Crystal	Theory	Remark	Binding energy of the free neutral atom to the sheet (positive if bound) [eV]
Ni adatom on freestanding 1L-WS₂ (2H, biaxial strain ε = +2%)	r²SCAN+rVV10	not checked against measurements	3.07